Simulation summary

At the r2SCAN+D3(BJ) level, Mg2La2Sb2N (I4/mmm, no. 139) shows a density of electronic states g(E) within roughly 0.2 eV on either side of the Fermi level of 0.329 states/eV per atom. At the PBEsol level, Y2Cu2Te (P-6m2, no. 187) shows an atomic volume of 22 Å³/atom. At the PET-OMat-S (machine-learned potential) level, CoPt3 (Pm-3m) (+2.4% shear strain between [110] and [001]) shows an energy relative to the unstrained structure of 2.690 meV/atom and a shear stress of 2.445 GPa. At the PBEsol level, LiCaCl3 (R3c) shows an incompressibility of 28 GPa. According to LDA, Ga2B4N3P3 (C222) has an E_form of -0.4 eV per atom. According to LDA, BaIn2O4 (P6322) has an E_form of -2.0 eV per atom. At the PBEsol level, SrIrNiP2 (I-4m2, no. 119) (in the CaIrNiP2 lattice) shows an intrinsic resistivity at 300 K of 45 micro-ohm cm. According to SevenNet-l3i5 (machine-learned potential), Cd2Ga2O5 (R3m) has a GH of 19.29 GPa, a Hill Young's modulus EH of 55.24 GPa, a c11 of 147.7 GPa, a c12 of 129.6 GPa, a c13 of 105.4 GPa and a c33 of 263.6 GPa. At the HSE12s level, YSc3C2 (R-3m, no. 166) shows a transverse elastic wave velocity in the polycrystal of 3.829 km s⁻¹ and a Debye characteristic temperature from elastic data of 473.9 K. At the vdW-DF-C09 level, IrNi2MgB (P4/mmm, no. 123) shows a density of electronic states g(E) within roughly 0.2 eV on either side of the Fermi level of 0.228 states/eV per atom. According to HSE06, RbLiZnO2 (P3m1, no. 156) (in the KLiZnO2 lattice) has a calculated band-gap energy of 3.8 eV. According to LDA, Zr3Ag (Pm-3n, no. 223) has a calculated band-gap energy of 0.0 eV. According to r²SCAN, NbMoCN (R3m, no. 160) has a lowest ω_opt(Γ) (< 0 if imaginary) of 158.5 cm^-1. According to HSE06, Cs2BaCaZnSe4 (Cm, no. 8) has a calculated band-gap energy of 2.5 eV. According to HSE06, 2H-BaNiO3 (P63/mmc) (+3% biaxial strain in the (0001) plane, other dimensions held) has a calculated band-gap energy of 3.2 eV. At the r2SCAN+SOC level, Sc6Bi2PS3 (C2/m, no. 12) shows a density of electronic states g(E) within roughly 0.4 eV on either side of the Fermi level of 0.429 states/eV per atom. At the PBEsol level, In6PAs5 (C222, no. 21) shows an E_form of -0.2 eV per atom. At the HISS level, Hf3Se4Te2 (C2/m) (-4.5% biaxial strain in the (100) plane, other dimensions held) shows a calculated band-gap energy of 0.0 eV. At the vdW-DF-C09 level, VTaCSe2 (P3m1) shows an atomic volume of 16 Å³/atom. According to PBEsol, C15 TiCr2 (-0.5% [111] uniaxial strain) has a calculated band-gap energy of 0.0 eV. According to HSE06, CaZr2Ir2 (I4/mmm, no. 139) ((001) biaxial strain, ε∥ = +3%, ε⊥ = 0) has a density of electronic states g(E) within roughly 0.2 eV on either side of the Fermi level of 0.600 states/eV per atom, an energy relative to the unstrained structure of 32.48 meV/atom and an average in-plane stress (tensile positive) of 7.236 GPa. At the PBEsol level, InAl3N4 (P3m1, no. 156) (ε_biax = +0.8% in the (0001) plane) shows an energy relative to the unstrained structure of 1.662 meV/atom and an average in-plane stress (tensile positive) of 2.881 GPa. According to LDA, KHS (P2_1/m, no. 11) (ε_biax = -1.2% in the (001) plane) (remark: doubtful: it relaxed to a cell whose proportions differ from the given one's by over 8%) has an atomic volume of 20 Å³/atom. At the PBEsol level, In2SbBi (I-42d) shows a GH of 17.34 GPa, a Hill Young's modulus EH of 45.29 GPa, a c11 of 54.31 GPa, a c12 of 31.18 GPa, a c13 of 31.29 GPa and a c33 of 53.83 GPa.